Calculated properties

## intermetallic YScRh2 in Fm-3m
DFT (r2SCAN) results
avg. Bader vol. (Y): 13.7 Å^3
avg. Bader vol. (Sc): 10.8 Å^3
avg. Bader vol. (Rh): 24.2 Å^3

## intermetallic La6Ag2Al in Immm
DFT (r2SCAN) results
avg. Bader vol. (La): 31.0 Å^3
avg. Bader vol. (Ag): 30.4 Å^3
avg. Bader vol. (Al): 37.7 Å^3

## C2H4F2O6Pb2S2 in C2/c
r²SCAN+rVV10 results
avg. Bader vol. (Pb): 20.1 Å^3
avg. Bader vol. (H): 6.1 Å^3
avg. Bader vol. (C): 8.7 Å^3
avg. Bader vol. (O): 15.7 Å^3
avg. Bader vol. (S): 5.0 Å^3
avg. Bader vol. (F): 13.7 Å^3

## magnesium cobalt manganese oxide MgCo3MnO8 in C2
r²SCAN+U results
avg. Bader vol. (Mg): 5.0 Å^3
avg. Bader vol. (Co): 7.0 Å^3
avg. Bader vol. (Mn): 6.7 Å^3
avg. Bader vol. (O): 12.5 Å^3

## terbium protactinium selenide TbPaSe4 in C2/m
r²SCAN+rVV10 results
avg. Bader vol. (Tb): 17.1 Å^3
avg. Bader vol. (Pa): 20.0 Å^3
avg. Bader vol. (Se): 36.0 Å^3

## protactinium plutonium zirconium nitride Pa2Pu3ZrN6 in C2/m
DFT (r2SCAN) results
avg. Bader vol. (Pa): 16.9 Å^3
avg. Bader vol. (Pu): 19.0 Å^3
avg. Bader vol. (Zr): 12.0 Å^3
avg. Bader vol. (N): 12.4 Å^3

## intermetallic CaAg2Al3 in P6/mmm
DFT (r2SCAN) results
avg. Bader vol. (Ca): 14.4 Å^3
avg. Bader vol. (Ag): 24.9 Å^3
avg. Bader vol. (Al): 16.9 Å^3

## lithium nickel titanium oxide Li5Ni3Ti2O10 in P-1
r²SCAN+U results
avg. Bader vol. (Li): 2.9 Å^3
avg. Bader vol. (Ni): 8.1 Å^3
avg. Bader vol. (Ti): 6.7 Å^3
avg. Bader vol. (O): 12.4 Å^3

## yttrium tantalum carbide YTa4C4 in I4/m
DFT (r2SCAN) results
avg. Bader vol. (Y): 13.7 Å^3
avg. Bader vol. (Ta): 13.7 Å^3
avg. Bader vol. (C): 12.5 Å^3

## copper niobium oxide CuNb3O8 in P21/c
DFT (r2SCAN) results
avg. Bader vol. (Cu): 10.4 Å^3
avg. Bader vol. (Nb): 9.3 Å^3
avg. Bader vol. (O): 12.6 Å^3

## rubidium thallium neptunium selenide Rb4TlNp3Se8 in R-3m
r²SCAN+rVV10 results
avg. Bader vol. (Rb): 28.9 Å^3
avg. Bader vol. (Tl): 27.0 Å^3
avg. Bader vol. (Np): 22.0 Å^3
avg. Bader vol. (Se): 37.8 Å^3

## gadolinium yttrium fluoride GdYF6 in P-6
DFT (r2SCAN) results
avg. Bader vol. (Gd): 13.3 Å^3
avg. Bader vol. (Y): 11.6 Å^3
avg. Bader vol. (F): 13.5 Å^3